Relaxed structures from a DFT study of NH2 adsorbed on Ir(111) precovered with 7.8 CO per nm²

They can include metastable forms and reference structures, such as a clean host or a free molecule. Learned potentials proposed many of the starting structures, and made any amorphous part.

A slab (C8H2Ir96NO8), relaxed in rev-vdW-DF2 with the first 64 atoms held:
115
Lattice="10.9144 0 0 -5.4572 9.4522 0 0 0 27.5" pbc="T T F"
Ir 1.364 0.788 6
Ir 4.093 0.788 6
Ir 6.822 0.788 6
Ir 9.55 0.788 6
Ir 0 3.151 6
Ir 2.729 3.151 6
Ir 5.457 3.151 6
Ir 8.186 3.151 6
Ir -1.364 5.514 6
Ir 1.364 5.514 6
Ir 4.093 5.514 6
Ir 6.822 5.514 6
Ir -2.729 7.877 6
Ir 0 7.877 6
Ir 2.729 7.877 6
Ir 5.457 7.877 6
Ir 0 0 8.228
Ir 2.729 0 8.228
Ir 5.457 0 8.228
Ir 8.186 0 8.228
Ir -1.364 2.363 8.228
Ir 1.364 2.363 8.228
Ir 4.093 2.363 8.228
Ir 6.822 2.363 8.228
Ir -2.729 4.726 8.228
Ir 0 4.726 8.228
Ir 2.729 4.726 8.228
Ir 5.457 4.726 8.228
Ir -4.093 7.089 8.228
Ir -1.364 7.089 8.228
Ir 1.364 7.089 8.228
Ir 4.093 7.089 8.228
Ir 0 1.575 10.456
Ir 2.729 1.575 10.456
Ir 5.457 1.575 10.456
Ir 8.186 1.575 10.456
Ir -1.364 3.938 10.456
Ir 1.364 3.938 10.456
Ir 4.093 3.938 10.456
Ir 6.822 3.938 10.456
Ir -2.729 6.301 10.456
Ir 0 6.301 10.456
Ir 2.729 6.301 10.456
Ir 5.457 6.301 10.456
Ir -4.093 8.665 10.456
Ir -1.364 8.665 10.456
Ir 1.364 8.665 10.456
Ir 4.093 8.665 10.456
Ir 1.364 0.788 12.684
Ir 4.093 0.788 12.684
Ir 6.822 0.788 12.684
Ir 9.55 0.788 12.684
Ir 0 3.151 12.684
Ir 2.729 3.151 12.684
Ir 5.457 3.151 12.684
Ir 8.186 3.151 12.684
Ir -1.364 5.514 12.684
Ir 1.364 5.514 12.684
Ir 4.093 5.514 12.684
Ir 6.822 5.514 12.684
Ir -2.729 7.877 12.684
Ir 0 7.877 12.684
Ir 2.729 7.877 12.684
Ir 5.457 7.877 12.684
Ir 2.719 0.002 14.875
Ir -1.35 2.362 14.851
Ir 1.384 2.376 14.879
Ir 4.119 2.379 14.923
Ir 6.814 2.377 14.899
Ir 0.027 4.743 14.896
Ir 5.458 4.726 14.948
Ir 8.175 4.729 14.884
Ir -1.363 7.072 14.875
Ir 6.805 7.093 14.913
Ir 0.01 9.447 14.877
Ir 2.732 9.427 14.896
Ir 5.464 9.426 14.908
Ir 2.736 4.732 14.957
Ir 1.378 7.08 14.958
Ir 4.102 7.087 14.956
Ir 0.001 1.587 17.024
Ir 2.741 1.551 17.029
Ir 8.258 1.596 17.001
Ir -1.351 3.917 17.018
Ir -2.713 6.29 17.032
Ir -1.399 8.647 17.003
Ir 5.466 1.509 17.119
Ir 1.319 8.704 17.114
Ir 1.336 3.882 17.291
Ir 4.107 3.875 17.283
Ir 6.9 3.895 17.304
Ir -0.052 6.317 17.303
Ir 2.716 6.312 17.253
Ir 5.498 6.293 17.254
Ir -4.048 8.693 17.297
Ir 4.088 8.719 17.304
N 6.15 0.399 18.78
C 1.091 3.621 19.105
C 4.145 3.573 19.105
C 7.234 3.716 19.108
C 5.64 6.303 19.098
C -0.405 6.417 19.11
C 2.627 6.351 19.1
C -3.746 8.909 19.106
C 4.006 9.05 19.114
H 6.87 0.823 19.375
H -0.035 9.444 19.376
O 0.922 3.449 20.236
O 4.174 3.352 20.24
O 7.46 3.564 20.234
O -0.645 6.513 20.24
O -3.534 9.067 20.233
O 3.933 9.287 20.246
O 5.732 6.308 20.25
O 2.559 6.374 20.254

A slab (C8H2Ir96NO8), relaxed in rev-vdW-DF2 with the first 64 atoms held:
115
Lattice="10.9144 0 0 -5.4572 9.4522 0 0 0 27.5" pbc="T T F"
Ir 1.364 0.788 6
Ir 4.093 0.788 6
Ir 6.822 0.788 6
Ir 9.55 0.788 6
Ir 0 3.151 6
Ir 2.729 3.151 6
Ir 5.457 3.151 6
Ir 8.186 3.151 6
Ir -1.364 5.514 6
Ir 1.364 5.514 6
Ir 4.093 5.514 6
Ir 6.822 5.514 6
Ir -2.729 7.877 6
Ir 0 7.877 6
Ir 2.729 7.877 6
Ir 5.457 7.877 6
Ir 0 0 8.228
Ir 2.729 0 8.228
Ir 5.457 0 8.228
Ir 8.186 0 8.228
Ir -1.364 2.363 8.228
Ir 1.364 2.363 8.228
Ir 4.093 2.363 8.228
Ir 6.822 2.363 8.228
Ir -2.729 4.726 8.228
Ir 0 4.726 8.228
Ir 2.729 4.726 8.228
Ir 5.457 4.726 8.228
Ir -4.093 7.089 8.228
Ir -1.364 7.089 8.228
Ir 1.364 7.089 8.228
Ir 4.093 7.089 8.228
Ir 0 1.575 10.456
Ir 2.729 1.575 10.456
Ir 5.457 1.575 10.456
Ir 8.186 1.575 10.456
Ir -1.364 3.938 10.456
Ir 1.364 3.938 10.456
Ir 4.093 3.938 10.456
Ir 6.822 3.938 10.456
Ir -2.729 6.301 10.456
Ir 0 6.301 10.456
Ir 2.729 6.301 10.456
Ir 5.457 6.301 10.456
Ir -4.093 8.665 10.456
Ir -1.364 8.665 10.456
Ir 1.364 8.665 10.456
Ir 4.093 8.665 10.456
Ir 1.364 0.788 12.684
Ir 4.093 0.788 12.684
Ir 6.822 0.788 12.684
Ir 9.55 0.788 12.684
Ir 0 3.151 12.684
Ir 2.729 3.151 12.684
Ir 5.457 3.151 12.684
Ir 8.186 3.151 12.684
Ir -1.364 5.514 12.684
Ir 1.364 5.514 12.684
Ir 4.093 5.514 12.684
Ir 6.822 5.514 12.684
Ir -2.729 7.877 12.684
Ir 0 7.877 12.684
Ir 2.729 7.877 12.684
Ir 5.457 7.877 12.684
Ir 0.017 0.003 14.903
Ir 5.46 0 14.888
Ir -1.349 2.364 14.876
Ir 4.091 2.365 14.914
Ir 6.832 2.364 14.925
Ir 0.026 4.737 14.894
Ir 2.724 4.712 14.947
Ir 5.456 4.704 14.903
Ir 8.184 4.72 14.871
Ir -1.351 7.092 14.882
Ir 4.079 7.064 14.872
Ir 6.816 7.087 14.882
Ir -2.736 9.445 14.908
Ir 2.72 9.444 14.899
Ir 1.378 2.345 14.96
Ir 1.363 7.078 14.957
Ir 5.482 1.568 17.044
Ir -1.364 3.98 17.003
Ir -2.733 6.3 17.023
Ir 5.474 6.294 17.028
Ir -1.364 8.649 17.041
Ir 4.11 8.61 17.002
Ir -0.051 1.566 17.122
Ir 8.237 1.581 17.128
Ir 2.757 1.524 17.268
Ir 1.339 3.913 17.264
Ir 4.136 3.927 17.268
Ir 6.88 3.94 17.309
Ir -0.051 6.316 17.299
Ir 2.761 6.317 17.279
Ir -4.113 8.613 17.299
Ir 1.363 8.709 17.285
N 9.548 1.534 18.779
C 2.955 1.272 19.091
C 1.147 3.769 19.093
C 4.273 3.91 19.109
C 7.221 3.993 19.117
C -0.37 6.384 19.117
C 2.881 6.504 19.112
C -4.286 8.338 19.114
C 1.278 9.069 19.094
H 9.543 0.691 19.363
H 9.542 2.359 19.389
O 3.083 1.094 20.227
O 1.003 3.648 20.236
O 7.501 3.997 20.242
O -4.43 8.15 20.248
O 1.236 9.32 20.224
O 4.358 3.906 20.262
O -0.579 6.449 20.254
O 2.941 6.638 20.26

A slab (C8H2Ir96NO8), relaxed in rev-vdW-DF2 with the first 64 atoms held:
115
Lattice="10.9144 0 0 -5.4572 9.4522 0 0 0 27.5" pbc="T T F"
Ir 1.364 0.788 6
Ir 4.093 0.788 6
Ir 6.822 0.788 6
Ir 9.55 0.788 6
Ir 0 3.151 6
Ir 2.729 3.151 6
Ir 5.457 3.151 6
Ir 8.186 3.151 6
Ir -1.364 5.514 6
Ir 1.364 5.514 6
Ir 4.093 5.514 6
Ir 6.822 5.514 6
Ir -2.729 7.877 6
Ir 0 7.877 6
Ir 2.729 7.877 6
Ir 5.457 7.877 6
Ir 0 0 8.228
Ir 2.729 0 8.228
Ir 5.457 0 8.228
Ir 8.186 0 8.228
Ir -1.364 2.363 8.228
Ir 1.364 2.363 8.228
Ir 4.093 2.363 8.228
Ir 6.822 2.363 8.228
Ir -2.729 4.726 8.228
Ir 0 4.726 8.228
Ir 2.729 4.726 8.228
Ir 5.457 4.726 8.228
Ir -4.093 7.089 8.228
Ir -1.364 7.089 8.228
Ir 1.364 7.089 8.228
Ir 4.093 7.089 8.228
Ir 0 1.575 10.456
Ir 2.729 1.575 10.456
Ir 5.457 1.575 10.456
Ir 8.186 1.575 10.456
Ir -1.364 3.938 10.456
Ir 1.364 3.938 10.456
Ir 4.093 3.938 10.456
Ir 6.822 3.938 10.456
Ir -2.729 6.301 10.456
Ir 0 6.301 10.456
Ir 2.729 6.301 10.456
Ir 5.457 6.301 10.456
Ir -4.093 8.665 10.456
Ir -1.364 8.665 10.456
Ir 1.364 8.665 10.456
Ir 4.093 8.665 10.456
Ir 1.364 0.788 12.684
Ir 4.093 0.788 12.684
Ir 6.822 0.788 12.684
Ir 9.55 0.788 12.684
Ir 0 3.151 12.684
Ir 2.729 3.151 12.684
Ir 5.457 3.151 12.684
Ir 8.186 3.151 12.684
Ir -1.364 5.514 12.684
Ir 1.364 5.514 12.684
Ir 4.093 5.514 12.684
Ir 6.822 5.514 12.684
Ir -2.729 7.877 12.684
Ir 0 7.877 12.684
Ir 2.729 7.877 12.684
Ir 5.457 7.877 12.684
Ir 5.474 0.012 14.914
Ir 8.207 0.006 14.912
Ir 1.349 2.346 14.879
Ir 4.087 2.353 14.877
Ir 6.833 2.356 14.893
Ir -2.717 4.723 14.869
Ir 0.004 4.715 14.881
Ir 2.756 4.729 14.924
Ir 5.459 4.733 14.895
Ir -1.361 7.107 14.886
Ir 1.39 7.093 14.894
Ir 6.813 7.099 14.904
Ir -2.729 9.43 14.901
Ir 5.452 9.444 14.947
Ir -1.359 2.354 14.957
Ir 4.108 7.083 14.953
Ir 2.705 1.559 17.014
Ir 1.379 3.921 17.029
Ir 6.87 3.953 17.004
Ir -2.7 6.296 17.025
Ir 0.014 6.293 17.026
Ir 1.372 8.656 17.042
Ir 5.415 1.595 17.116
Ir 4.091 3.864 17.126
Ir 0.036 1.599 17.289
Ir 8.143 1.589 17.287
Ir -1.348 3.994 17.295
Ir 5.495 6.238 17.282
Ir 2.689 6.251 17.308
Ir -4.043 8.641 17.269
Ir -1.296 8.644 17.308
Ir 4.073 8.646 17.251
N 4.775 2.738 18.775
C 7.861 1.672 19.105
C 0.215 1.779 19.117
C -1.401 4.35 19.108
C 5.627 5.91 19.09
C 2.437 6.013 19.122
C -3.899 8.577 19.107
C -0.945 8.614 19.117
C 3.981 8.6 19.098
H 4.047 2.317 19.363
H 5.493 3.153 19.378
O 7.653 1.765 20.242
O -1.445 4.584 20.241
O 5.7 5.647 20.218
O -0.682 8.614 20.245
O 0.324 1.909 20.262
O 2.274 5.827 20.253
O -3.804 8.531 20.259
O 3.933 8.563 20.253

A slab (C8Ir96O8), relaxed in rev-vdW-DF2 with the first 64 atoms held:
112
Lattice="10.9144 0 0 -5.4572 9.4522 0 0 0 27.5" pbc="T T F"
Ir 1.364 0.788 6
Ir 4.093 0.788 6
Ir 6.822 0.788 6
Ir 9.55 0.788 6
Ir 0 3.151 6
Ir 2.729 3.151 6
Ir 5.457 3.151 6
Ir 8.186 3.151 6
Ir -1.364 5.514 6
Ir 1.364 5.514 6
Ir 4.093 5.514 6
Ir 6.822 5.514 6
Ir -2.729 7.877 6
Ir 0 7.877 6
Ir 2.729 7.877 6
Ir 5.457 7.877 6
Ir 0 0 8.228
Ir 2.729 0 8.228
Ir 5.457 0 8.228
Ir 8.186 0 8.228
Ir -1.364 2.363 8.228
Ir 1.364 2.363 8.228
Ir 4.093 2.363 8.228
Ir 6.822 2.363 8.228
Ir -2.729 4.726 8.228
Ir 0 4.726 8.228
Ir 2.729 4.726 8.228
Ir 5.457 4.726 8.228
Ir -4.093 7.089 8.228
Ir -1.364 7.089 8.228
Ir 1.364 7.089 8.228
Ir 4.093 7.089 8.228
Ir 0 1.575 10.456
Ir 2.729 1.575 10.456
Ir 5.457 1.575 10.456
Ir 8.186 1.575 10.456
Ir -1.364 3.938 10.456
Ir 1.364 3.938 10.456
Ir 4.093 3.938 10.456
Ir 6.822 3.938 10.456
Ir -2.729 6.301 10.456
Ir 0 6.301 10.456
Ir 2.729 6.301 10.456
Ir 5.457 6.301 10.456
Ir -4.093 8.665 10.456
Ir -1.364 8.665 10.456
Ir 1.364 8.665 10.456
Ir 4.093 8.665 10.456
Ir 1.364 0.788 12.684
Ir 4.093 0.788 12.684
Ir 6.822 0.788 12.684
Ir 9.55 0.788 12.684
Ir 0 3.151 12.684
Ir 2.729 3.151 12.684
Ir 5.457 3.151 12.684
Ir 8.186 3.151 12.684
Ir -1.364 5.514 12.684
Ir 1.364 5.514 12.684
Ir 4.093 5.514 12.684
Ir 6.822 5.514 12.684
Ir -2.729 7.877 12.684
Ir 0 7.877 12.684
Ir 2.729 7.877 12.684
Ir 5.457 7.877 12.684
Ir 5.457 0 14.89
Ir -1.347 2.362 14.88
Ir 1.395 2.363 14.918
Ir 4.087 2.371 14.911
Ir 6.812 2.378 14.89
Ir -2.727 4.722 14.884
Ir 0.022 4.741 14.904
Ir 5.455 4.714 14.911
Ir -1.352 7.089 14.886
Ir 4.081 7.068 14.891
Ir 6.816 7.087 14.889
Ir -5.44 9.446 14.899
Ir -2.733 9.446 14.908
Ir 2.716 9.435 14.89
Ir 2.722 4.72 14.955
Ir 1.365 7.082 14.961
Ir 5.485 1.576 17.035
Ir 8.225 1.571 17.037
Ir -1.353 3.91 17.031
Ir -2.733 6.297 17.03
Ir 5.477 6.3 17.04
Ir -1.363 8.648 17.04
Ir 4.104 8.68 17.041
Ir -0.024 1.56 17.054
Ir 2.755 1.53 17.256
Ir 1.337 3.907 17.268
Ir 4.141 3.931 17.27
Ir 6.892 3.925 17.303
Ir -0.053 6.31 17.285
Ir 2.766 6.33 17.271
Ir -4.117 8.624 17.291
Ir 1.369 8.722 17.288
C 2.945 1.284 19.083
C 1.137 3.765 19.101
C 4.277 3.918 19.111
C 7.235 3.939 19.119
C -0.367 6.39 19.107
C 2.876 6.506 19.11
C -4.287 8.353 19.112
C 1.297 9.087 19.102
O 3.077 1.112 20.218
O 1.019 3.671 20.247
O 7.484 3.947 20.247
O -0.57 6.462 20.243
O -4.413 8.157 20.244
O 1.239 9.33 20.231
O 4.36 3.914 20.264
O 2.929 6.627 20.258
